Computed values

Formula & Symmetry & System & Theory & non-dissociative CH₄ adsorption energy with the r2SCAN functional [eV] \\
\hline
Na₅GaGe₂ & P2₁/m, monoclinic & (001) slab & DFT (r2SCAN) & -0.10 \\
Er₂RuZn₃ & R-3m, rhombohedral & (10-11) slab & DFT (r2SCAN) & -0.24 \\
TiNbO4 & Cmmm & (100) surface & DFT (r2SCAN) & -0.18 \\
chalcopyrite magnesium silicon arsenide & I-42d, tetragonal & (110) slab & DFT (r2SCAN) & -0.13 \\
AlCr₄Te₈ & F-43m, cubic & (100) slab & DFT (r2SCAN) & -0.06 \\
melilite-type Eu₂MnSi₂O₇ & - & (101) slab & DFT (r2SCAN) & -0.22 \\
Sc₄Sn₂N & I4/mmm, tetragonal & (100) slab & DFT (r2SCAN) & -0.25 \\
GaCr4Se8 & F-43m & (100) surface & DFT (r2SCAN) & -0.06 \\
DyPd₄P₃ & P4/mmm, tetragonal & (102) slab & DFT (r2SCAN) & -0.24 \\
Hf4ZrC5 & I4/m & (310) surface & DFT (r2SCAN) & -0.12 \\
ZnAlAsSe & R3m, rhombohedral & (11-20) slab & DFT (r2SCAN) & -0.09 \\
PrAg₂Zn₃ & P6/mmm, hexagonal & (10-10) slab & DFT (r2SCAN) & -0.21 \\
Sm2Rh3Ga & R-3m & (01-12) surface & DFT (r2SCAN) & -0.24 \\
Ta₃Ni₄ & I4/mmm, tetragonal & (110) slab & DFT (r2SCAN) & -0.23 \\
PrAgAl₂ & R-3m, rhombohedral & (01-12) slab & DFT (r2SCAN) & -0.27 \\
Sc5Pt4Ge6 & Immm & (011) surface & DFT (r2SCAN) & -0.20 \\